Computed values

Task: estimate the DFT-r2SCAN result for an intermetallic YTaAl(100) slab (No. 129) (thickness t = 10.1 Å).
Answer: surface energy σ 1.7 J m-2

Task: estimate the AM05 result for the (100) surface of HfPdCu (I4mm) (8.4 Å film) (remark: doubtful: it includes the strain energy of another functional's geometry).
Answer: surface energy σ 2.6 J m-2

Task: estimate the DFT-HSE06 result for the (100) surface of Pd3Se2 (Cmcm) (3.6 Å film) (remark: doubtful: it includes the strain energy of another functional's geometry).
Answer: surface energy σ 0.1 J m-2

Task: estimate the DFT-PBEsol result for an intermetallic PtNi₃(100) slab (No. 139) (thickness t = 5.4 Å).
Answer: surface energy σ 2.5 J m-2

Task: estimate the PET-OMAD-S+D3(BJ) (machine-learned potential) result for the (112̄0) face of Li₄ZnN₂ (lithium zinc nitride) (No. 166) (thickness t = 9.0 Å).
Answer: surface energy σ 1.4 J m-2

Task: estimate the DFT (LDA) result for the (110) face of PtSe (platinum selenide) (No. 84) (thickness t = 11.9 Å) (remark: doubtful: it includes the strain energy of another functional's geometry).
Answer: surface energy σ 1.3 J m-2

Task: estimate the SevenNet-0 (machine-learned potential) result for the (101̄0) face of Mg₃N₂ (magnesium nitride) (No. 194) (thickness t = 12.0 Å).
Answer: surface energy σ 1.1 J m-2

Task: estimate the PET-OMat-S (machine-learned potential) result for a scheelite NbGdO₄(101) slab (thickness t = 14.2 Å).
Answer: surface energy σ 0.9 J m-2

Q: What does r2SCAN+rVV10 give for an intermetallic YNi₂In(101̄0) slab (No. 194) (thickness t = 7.5 Å)?
A: The surface energy σ is 1.9 J m-2.

Q: What does BEEF-vdW give for an intermetallic AgAuPdSn(110) slab (No. 216) (thickness t = 18.4 Å) (remark: doubtful: it includes the strain energy of another functional's geometry)?
A: The surface energy σ is 0.6 J m-2.

Q: What does DFT-PBEsol give for the (010) face of Pt₃In₂Sb (platinum indium antimonide) (No. 63) (thickness t = 10.6 Å)?
A: The surface energy σ is 1.0 J m-2.

Q: What does SG4 give for the (001) surface of ZrCoSi (Pnma) (10.6 Å film) (remark: doubtful: it includes the strain energy of another functional's geometry)?
A: The surface energy σ is 2.9 J m-2.

Task: estimate the DFT-HSE06 result for an Au₂RbPSe₄(010) slab (No. 23) (thickness t = 16.0 Å).
Answer: surface energy σ 0.1 J m-2

Task: estimate the PET-OMat-S (machine-learned potential) result for the (001) face of ZrTaSi (zirconium tantalum silicide) (No. 139) (thickness t = 7.3 Å).
Answer: surface energy σ 1.5 J m-2

Task: estimate the DFT-r2SCAN result for the (010) surface of Na2US3 (C2/m) (17.8 Å film) (remark: doubtful: it includes the strain energy of another functional's geometry).
Answer: surface energy σ 1.1 J m-2

Task: estimate the HSEsol result for an intermetallic MoCo₅(101̄0) slab (No. 189) (thickness t = 11.3 Å) (remark: doubtful: it includes the strain energy of another functional's geometry).
Answer: surface energy σ 1.8 J m-2

Q: What does GAM give for a CdCN₂(112̄0) slab (No. 166) (thickness t = 8.8 Å) (remark: doubtful: it includes the strain energy of another functional's geometry)?
A: The surface energy σ is 0.4 J m-2.

Q: What does DFT-PBEsol give for the (001) face of InAlSe₂ (indium aluminum selenide) (No. 15) (thickness t = 17.2 Å)?
A: The surface energy σ is 0.5 J m-2.

Task: estimate the MS0 result for the (110) surface of ZrGeO4 (I41/amd) (11.9 Å film) (remark: doubtful: it includes the strain energy of another functional's geometry).
Answer: surface energy σ 1.1 J m-2

Task: estimate the SevenNet-0 (machine-learned potential) result for the (100) face of RuO₂ (ruthenium oxide) (No. 12) (thickness t = 6.9 Å).
Answer: surface energy σ 1.0 J m-2

Q: What does DFT-r2SCAN give for an intermetallic TiNb₄(001) slab (No. 12) (thickness t = 8.3 Å)?
A: The surface energy σ is 2.6 J m-2.

Q: What does r2SCAN+D3(BJ) give for a rock-salt GaN(110) slab (No. 225) (thickness t = 13.4 Å) (remark: doubtful: it includes the strain energy of another functional's geometry)?
A: The surface energy σ is 2.5 J m-2.

Q: What does MACE-MPA-0 (machine-learned potential) give for the (11-20) surface of PdGaO2 (R-3m) (13.2 Å film)?
A: The surface energy σ is 1.0 J m-2.

Task: estimate the MACE-MPA-0 (machine-learned potential) result for the (112̄0) face of Pd₃Ge₄ (palladium germanide) (No. 166) (thickness t = 9.8 Å).
Answer: surface energy σ 0.8 J m-2